Crystal	Space group	System	Method	Remark	¹⁷⁷Hf principal hyperfine coupling constant (smallest in magnitude) [MHz]	Intermediate-magnitude principal value of the ¹⁷⁷Hf hyperfine tensor [MHz]	¹⁷⁷Hf A-tensor eigenvalue of largest magnitude [MHz]
monoclinic hafnium oxide	P2$_1$/c, No. 14	Mo on the Hf site, charge +1, spin 1/2, about C1 symmetry, nucleus: Hf with 7 O at 2.04 to 2.28 Å, 3.4 Å from the atom with the most spin	HSE	hardly checked against measurements for such a metal; the isotropic part lacks core polarization	5.54	6.00	7.63